Simulation summary

oxygen-vacancy–sulfur complex near the amorphous SiO2/amorphous InGaZnO4 interface (model no. 2), d_int = 0.5 Å (in a-InGaZnO4, from interface #1); HSE06 hybrid DFT (remark: one site in one model; the glass itself may hold the carrier; includes a wider rearrangement of the stack; an unsure charge correction; this method missed its lab check); transition level above valence band of amorphous InGaZnO4 (+3/+2): 0.87 eV
an O vacancy with added NH near the interface of amorphous Al2O3 on amorphous InGaZnO4, 2.0 Å into the amorphous Al2O3 from interface 1; HSE06 hybrid DFT (remark: one site in one model; a metastable level; the glass itself may hold the carrier; this method missed its lab check); transition level above valence band of amorphous InGaZnO4 (+1/0): 0.97 eV